r2SCAN meta-GGA predicts that the (01-15) surface plane of Ti3Ru4Si [R-3m] has a work function of 3.93 eV.
r2SCAN meta-GGA predicts that the (310) surface of B2 TiOs [Pm-3m] has a work function of 3.78 eV.
r2SCAN meta-GGA predicts that the (131) surface plane of Y2AgS [Cmcm] has a work function of 3.17 eV.
r2SCAN meta-GGA gives the (111) surface plane of UAl2Ge [P4/mmm] a work function of 3.86 eV.
r2SCAN+rVV10 predicts that the (10-2) surface plane of TiSeBr [P2_1/m] has a work function of 4.84 eV.
r2SCAN meta-GGA predicts that the (100) surface of GdTh5 [Cmmm] has a work function of 3.35 eV.
r2SCAN meta-GGA predicts that the (11-21) surface of WCo3 [P-6m2] has a work function of 4.11 eV.
r2SCAN meta-GGA gives the (100) surface plane of FeRh6Al3 [P2_1/m] a work function of 4.38 eV.